First-principles data

DFT (PBEsol) gives a neutral lithium vacancy in rock salt lithium hydride (Li-rich limit, 54-atom supercell) a formation energy of 3.12 eV.

DFT-LDA predicts that an ultrathin sheet of As2 Ge3 P4 Si3 (Cm) (2-layer) has a theoretical bandgap energy of 0.95 eV.

r2SCAN meta-GGA gives C1 N3 Zr4 (C2/m) a DOS within ~0.2 eV of EF of 0.281 states/eV per atom.

DFT (PBE) gives Mo substituting for Sb in Sb2AsPO10 (C2) (1 in 4) a net μ_spin per cell of 1 μ_B and a largest on-site spin moment of 0.786 μ_B.

rev-vdW-DF2 gives an ultrathin sheet of Bi1 Sb1 Sn1 Te4 (R3m) (2-layer) a theoretical bandgap energy of 0.44 eV.

DFT (PBEsol) predicts that As substituting for Si (site 1 of 5) in Ge3Si5 (Pm) (20% As) has a lattice parameter a of 6.861 Å, a unit-cell edge length b of 3.910 Å, a unit cell dimension c of 6.808 Å, an average distance from the dopant site to its 4 nearest neighbors of 2.476 Å and a volumetric strain based on volume per atom of 2.098 %.

DFT (PBE) predicts that Ag2 P2 S3 Te3 (Cm) has a theoretical bandgap energy of 0.64 eV.

DFT (PBE) predicts that N substituting for C (site 4 of 4) in ZrTa6C7 (C2/m) (1 in 21) has a substitution energy of -1.19 eV.

DFT (PBE) gives the (001) surface plane of reidite (zirconium orthosilicate) (I4₁/a) (7.8 Å thick film) an electron affinity χ of 3.44 eV.

PET-OMAD-S (machine-learned potential) predicts that cesium hexaiodostannate(IV) double perovskite has a formation enthalpy of -1.08 eV per atom.

vdW-DF-C09 predicts that a (110)-oriented Mo2 W5 surface (C2/m) (4.3 Å thick film) (remark: doubtful: it includes the strain energy of another functional's geometry) has a surface energy per unit area of 3.93 J/m2.

HSE06@PBE predicts that a (11-20)-oriented lanthanum yttrium oxide surface (P3m1) (5.7 Å thick film) has a theoretical bandgap energy of 3.87 eV.